Simulation summary

shorted capacitor of wurtzite Al0.67Sc0.33N (0001) on Mo(110) and under Ti-ended TiN(111), 8 cation planes thick, ordered alloy with zigzag chains of the rarer cation, bcc Mo and rock-salt TiN strained to fit the film, abrupt single-domain model by r²SCAN+rVV10 (remark: not checked against measurements) => lower principal strain of the bottom electrode to fit the film (positive if tensile) -4.3 %, higher principal strain of the bottom electrode to fit the film (positive if tensile) 3.6 %, lower principal strain of the top electrode to fit the film (positive if tensile) -5.6 %, higher principal strain of the top electrode to fit the film (positive if tensile) -5.1 %